Computed values

crystal; case; functional; remark; core-level Si 2p binding-energy shift (relative to the mean line inside the Si without the defect) [eV]; initial-state part of the Si 2p shift (relative to the mean line inside the Si without the defect) [eV]; final-state (screening) part of the Si 2p shift (relative to the mean line inside the Si without the defect) [eV]
SiO₂ layer on the (001) surface of silicon; "Si atom (bonded to 3 O at 1.62 to 1.63 Å and 1 Si at 2.40 Å; 1.3 Å from the defect's centre; 2.4 Å into the amorphous SiO2 from the interface) at an O vacancy (charge 0; 1.4 Å into the amorphous SiO2 from the interface) in a stack"; PBEsol ΔSCF on HSE06 geometries; "atoms' shifts narrowly missed their lab check; one small model of the interface; the frozen core made Si's shifts 12% too large in test molecules; includes this model's interface dipole"; 2.69; 1.28; 1.41